Simulation summary

Experimentally, HfO2 (phase not stated) has an electron affinity of 2.5 eV. Within DFT (PBEsol), rutile hafnium dioxide(001) (space group No. 136) (4.8 Å film) is found to have an electron affinity χ of 2.17 eV.
monoclinic zirconium(IV) sulfide(001) (space group No. 14) (15.6 Å film) was studied in DFT (PBE), where its electron affinity χ equals 4.46 eV.
Within PBE+D3(BJ), diamond-cubic germanium(111) (9.8 Å film, hydrogen-capped) is found to have an electron affinity χ of 4.01 eV.
trigonal Al2 Ga3 In1 Sb6(10-10) (space group No. 157) (19.7 Å film) was studied in PW91, where its electron affinity χ equals 4.00 eV.